Formula; Symmetry; Functional; Result
tetragonal LaAuAgGe2; No. 119; PET-OMAD-S (machine-learned potential); "polycrystalline shear modulus in the Voigt-Reuss-Hill approximation 36.84 GPa; E_Hill 97.46 GPa; C11 140.7 GPa; C12 52.64 GPa; C13 75.41 GPa; C33 138.9 GPa"
orthorhombic Ge2Si7C; No. 44; AM05; "polycrystalline shear modulus in the Voigt-Reuss-Hill approximation 60.51 GPa; E_Hill 150.6 GPa; Poisson's ratio (Hill) 0.244; empirical-model Hv 9.138 GPa"
Cs2BaCdAs2; P-4m2; DFT (r2SCAN); "polycrystalline shear modulus in the Voigt-Reuss-Hill approximation 6.75 GPa; E_Hill 18.31 GPa; C11 33.89 GPa; C12 20.56 GPa; C13 12.83 GPa; C33 31.56 GPa"
tetragonal Ti2Fe; No. 139; MACE-MPA-0 (machine-learned potential); "polycrystalline shear modulus in the Voigt-Reuss-Hill approximation 52.65 GPa; E_Hill 141.1 GPa; C11 238.5 GPa; C12 84.30 GPa; C13 101.9 GPa; C33 271.4 GPa"